In4GaP5 in I-4 was studied in AM05, where its hole mass (harmonic mean over directions) equals 0.139 m_e. Within MACE-MPA-0 (machine-learned potential), In3Al2BAs6 in P3m1 is found to have an elastic constant C44 of 20.20 GPa, a Poisson's ratio (Hill average) of 0.335, a Vickers hardness (empirical estimate) of 3.558 GPa, a longitudinal speed of sound in a polycrystal of 4.453 km/s, a transverse speed of sound in a polycrystal of 2.221 km/s and an elastic Debye temperature of 254.1 K. SrSbS4 in P-1 (+3% equibiaxial strain in (001)) was studied in DFT (PBEsol), where its electron effective mass equals 0.44 electron masses. La2Ir4GeSi3 in P-4m2 was studied in DFT (PBEsol) (remark: doubtful), where its density of states within about 0.2 eV of the Fermi level equals 0.569 states/eV per atom.